BEEF-vdW gives AgCu4In (F-43m) a cell volume per atom of 15 Å³/atom. mBEEF gives V4GaGe (P4/mmm) (+1% biaxial strain in the (001) plane) a cell volume per atom of 14 Å³/atom. PBEsol gives CdHg3Zn2Se6 (Cm) a bulk modulus B_0 of 54 GPa. r²SCAN gives the Fe-Zn compound Fe3Zn (Pm-3m) an electronic DOS in a window of about ±0.2 eV centered on the Fermi energy of 0.723 states/eV per atom, an average Fermi velocity of 2.708 10⁵ m/s, a spin polarization ratio near the Fermi energy of -74.83 % and a maximum atom-resolved spin moment of 2.738 μ_B.